Calculated properties

r²SCAN gives triclinic Ca5 Cd4 Ni1 (P-1, triclinic) a ΔE_f of -0.25 eV/atom. r²SCAN predicts that hexagonal Co1 Na1 O4 Sn1 (P-6, hexagonal) has a ΔE_f of -1.63 eV/atom. r²SCAN predicts that rhombohedral Fe5 N4 (R3m, rhombohedral) has a ΔE_f of 0.06 eV/atom. r2SCAN+rVV10 gives hexagonal Ba1 Hf1 Se3 (P63/mmc, hexagonal) a ΔE_f of -1.88 eV/atom. r²SCAN gives K2MgCdBr6 (C2/m) a ΔE_f of -1.63 eV/atom. PBE predicts that rhombohedral As1 Lu1 O3 (R-3, rhombohedral) has a ΔE_f of -2.30 eV/atom. When Rb2 S1 (cubic, Fm-3m) is measured, the formation enthalpy is -354 kJ/mol (298 K). r2SCAN+rVV10 predicts that orthorhombic Rb2 S1 (Pnma, orthorhombic) has a ΔE_f of -1.23 eV/atom. r²SCAN predicts that orthorhombic La1 Ni3 Pt2 (Cmmm, orthorhombic) has a ΔE_f of -0.60 eV/atom. PBEsol predicts that rhombohedral Ba3 Er4 O9 (R3, rhombohedral) has a ΔE_f of -3.32 eV/atom. r²SCAN gives tetragonal Pt2 Sc1 Sn2 Ta1 (I-42d, tetragonal) a ΔE_f of -0.93 eV/atom. r²SCAN predicts that triclinic Cs6 Pb7 Tl2 (P1, triclinic) has a ΔE_f of -0.33 eV/atom. r²SCAN gives Hf4Co3As4 (P-43m) (no spin) a ΔE_f of -0.86 eV/atom.